Task: estimate the r²SCAN+rVV10 result for the In₂Se₃ monolayer (α-In₂Se₃ type) (at -1% biaxial strain, relaxed from a polar start, fourfold metal below and sixfold above) (remark: not checked against measurements; another form is lower than the polar one).
Answer: shortest In-Se distance (In with 4 neighbors) 2.51 Å, longest In-Se distance (In with 4 neighbors) 2.63 Å, shortest In-Se distance (In with 6 neighbors) 2.66 Å and longest In-Se distance (In with 6 neighbors) 2.86 Å